{"compound": "La2HfZrO7", "space_group": "Cm", "method": "r2SCAN", "shortest Hf–X distance (X in the first shell) [Å]": 1.967, "longest Hf bond length in the first coordination shell [Å]": 2.018}
{"compound": "HfMoSn2S8", "space_group": "C2/m", "method": "r2SCAN", "shortest Hf–X distance (X in the first shell) [Å]": 2.549, "longest Hf bond length in the first coordination shell [Å]": 2.555}
{"compound": "HfTi5Mo2Ga4", "space_group": "C2/m", "method": "r2SCAN", "shortest Hf–X distance (X in the first shell) [Å]": 2.734, "longest Hf bond length in the first coordination shell [Å]": 3.413}
{"compound": "Hf2S3Se", "space_group": "Pm", "method": "HSE06+D3", "shortest Hf–X distance (X in the first shell) [Å]": 2.526, "longest Hf bond length in the first coordination shell [Å]": 2.658}
{"compound": "HfZr2N", "space_group": "C2", "method": "r2SCAN", "shortest Hf–X distance (X in the first shell) [Å]": 2.236, "longest Hf bond length in the first coordination shell [Å]": 2.237}